Calculated properties

Ca5Ag4Zn (P4/mmm), (101) surface, 14.3 Å film by HSEsol => theoretical band gap Eg 0.00 eV
NbCo3 (Pmmn, orthorhombic), (100) face, t_film = 8.2 Å by r2SCAN => theoretical band gap Eg 0.00 eV
GaBP2 (Cmmm, orthorhombic) by HSE06 => theoretical band gap Eg 1.06 eV
LaYSc2Cu4O8 (C2/m, monoclinic) by HSE06 => theoretical band gap Eg 3.65 eV
CrMo3C2N2 (P3m1, trigonal), (11-20) face, t_film = 7.0 Å by r2SCAN+rVV10 (remark: doubtful) => theoretical band gap Eg 0.00 eV
MgZrIrAl (F-43m) by HSEsol => theoretical band gap Eg 1.42 eV
SnGe2Se2Te (Cmc21, orthorhombic), (110) face, t_film = 11.4 Å by HSEsol => theoretical band gap Eg 1.21 eV
NbCuTe2 (P21/m, monoclinic), (001) face, t_film = 20.6 Å by r2SCAN+SOC => theoretical band gap Eg 0.00 eV